Calculated properties

compound	space group	functional	enthalpy of formation [eV atom⁻¹]
MoWS₄	P-6m2, No. 187	r²SCAN+D3(BJ)	-1.0